Calculated properties

PBE0-D3(BJ)//ωB97X-D3(BJ) gives an intermediate of the gas-phase reaction MoOF4 + HOSiH2OSiH2OH → MoO(OSiH2OSiH2OH)F3 + HF (singlet, whose only reacting bonds are the old H-O and the new H-F, off the path; path: proton relay through the neighboring OH; second reactant: a molecular model of a pair of neighbouring silanols; surface modeled: silica) (remark: not checked against measurements) a 298 K enthalpy referenced to the isolated reactants of -83.7 kJ mol⁻¹.

ωB97M-V//ωB97X-D3(BJ) gives the product complex of the gas-phase protolysis NiCp2 + CH3OH → Ni(CH3O)Cp + CpH (triplet) (remark: not checked against measurements) a 298 K enthalpy referenced to the isolated reactants of 56.7 kJ mol⁻¹.

ωB97M-V//ωB97X-D3(BJ) predicts that the pre-reactive complex for gas-phase ligand exchange between MoOF4 and AlCl3 to form MoOClF3 and AlCl2F (singlet) (remark: not checked against measurements) has a 298 K enthalpy referenced to the isolated reactants of -58.3 kJ mol⁻¹.

ωB97M-V//ωB97X-D3(BJ) predicts that the pre-reactive complex for gas-phase ligand exchange between PtCl2(CO)2 and SiH2I2 to form PtClI(CO)2 and SiH2ClI (singlet) (remark: not checked against measurements) has a 298 K enthalpy referenced to the isolated reactants of -22.6 kJ mol⁻¹.

PBE0-D3(BJ)//ωB97X-D3(BJ) gives the reactant complex of the gas-phase protolysis Ir(EtCp)(cod) + HCl → Ir(cod)Cl + EtCpH (singlet; EtCpH: 1-ethylcyclopentadiene, cod: 1,5-cyclooctadiene) (remark: not checked against measurements) a 298 K enthalpy referenced to the isolated reactants of -33.0 kJ mol⁻¹.

PW6B95-D3(BJ)//ωB97X-D3(BJ) gives the pre-reactive complex for the protonolysis reaction HfF4 + N2H4 → Hf(NH2NH)F3 + HF in the gas phase (singlet) (remark: not checked against measurements) a 298 K enthalpy referenced to the isolated reactants of -101.1 kJ mol⁻¹.

PBE0-D3(BJ)//ωB97X-D3(BJ) predicts that the exit-channel complex of the gas-phase Rh(CH2CHCH2)3 + SiCl4 → Rh(CH2CHCH2)2Cl + SiCl3CH2CHCH2 ligand exchange (singlet) (remark: not checked against measurements) has a 298 K enthalpy referenced to the isolated reactants of -34.4 kJ mol⁻¹.

ωB97M-V//ωB97X-D3(BJ) predicts that an intermediate of the gas-phase silylation Rh(hfac)(CO)2 + Si2H6 → Rh(SiH3)(CO)2 + SiH3OC(CF3)(CHC(CF3)(O)) (singlet, whose only reacting bonds are the old Rh-O and the new Rh-Si; hfac: hexafluoroacetylacetonate) (remark: not checked against measurements) has a 298 K enthalpy referenced to the isolated reactants of -48.1 kJ mol⁻¹.